* EuBN2 [R-3c], (01-12) surface, ending in Eu over N: r²SCAN outer atoms move out from slab middle (Eu) -0.23 Å
* (110) antiperovskite Sr<sub>3</sub>SnO surface [Pm-3m], half a layer of Sr termination above SrSnO: r2SCAN+rVV10 outer atoms move out from slab middle (Sr) -0.39 Å
* (101) chalcopyrite ZnSiSb<sub>2</sub> surface, half a layer of Sb termination above Zn, Sb and Si: r2SCAN+rVV10 outer atoms move out from slab middle (Sb) -0.17 Å
* (100) K<sub>2</sub>SnCl<sub>4</sub>·H<sub>2</sub>O surface [Pnma], 2 Cl termination above H, Sn, HO and 2 K: r²SCAN outer atoms move out from slab middle (Cl) -0.03 Å
* (001) CuNbO<sub>3</sub> surface [C2/m], half a layer of Cu termination above O: r²SCAN outer atoms move out from slab middle (Cu) -0.64 Å
* (100) neptunium tetraboride surface [P4/mbm], NpB termination above B: r²SCAN outer atoms move out from slab middle (B) 0.01 Å, outer atoms move out from slab middle (Np) -0.03 Å
* (010) CuNiF<sub>4</sub> surface [P2<sub>1</sub>/c], 2 F termination above CuNi: r2SCAN+U outer atoms move out from slab middle (F) 0.05 Å
* BaRu2P2 [I4/mmm], (103) surface, ending in Ru over BaP2: r²SCAN outer atoms move out from slab middle (Ru) -0.14 Å
* Sc3C4 [P4/mnc], (100) surface, ending in C (out of ScC3) over 2 Sc, ScC2 (out of ScC3) and 2 C: r²SCAN outer atoms move out from slab middle (C) -0.15 Å
* (001) Fe<sub>3</sub>Al<sub>2</sub>Si<sub>4</sub> surface [Cmcm], half a layer of FeSi<sub>2</sub> termination above Fe: r²SCAN outer atoms move out from slab middle (Fe) -0.18 Å, outer atoms move out from slab middle (Si) -0.26 Å
* (12-1) LiYSiO<sub>4</sub> surface [P2<sub>1</sub>/c], Li termination above O, O, 2 O, 2 O, O, O and LiY<sub>2</sub>Si<sub>2</sub>: r²SCAN outer atoms move out from slab middle (Li) -0.28 Å
* (10-11) Zr<sub>10</sub>Ga<sub>6</sub>N surface [P-31m], Ga (out of ZrGa) termination above Zr, Zr (out of ZrGa) and ZrGa: r²SCAN outer atoms move out from slab middle (Ga) -0.77 Å